First-principles data

Q: What does r²SCAN give for an O atom (bonded to 3 In and 1 Zn; 3.60 Å from the defect) at interstitial H (charge -1; as a hydroxyl; nearest metals Zn at 2.5 Å, Zn at 2.6 Å, In at 2.7 Å, In at 2.8 Å and In at 2.9 Å) in amorphous In-Zn oxide (In:Zn = 2:1) (remark: not checked against measurements; a learned potential made the glass; metals trap two of the electrons, and in HSE06 such forms are almost never as stable as charge +1; includes a lasting rearrangement of the glass; without the cell's charged background, about 0.2 eV higher per unit of positive charge; with the core hole its sign may differ)?
A: The ΔEB(O 1s, initial state) with respect to the pristine-film O average is -0.10 eV and the change in the atom's initial-state O 1s binding energy on introducing the defect is -0.10 eV.

Task: estimate the HSE06 result for an interstitial platinum atom in rocksalt lead monosulfide.
Answer: shortest Pt–S bond length, q = 0 2.29 Å